Computed values

With r2SCAN+rVV10, we obtain for trigonal Bi6 Sn4 Te5 in #164 a volume of 33.2 Å³ per atom.
Calculations on tetragonal Au1 Mg1 Sb1 in #120 with HSE06 yield a calculated band gap of 0.00 eV.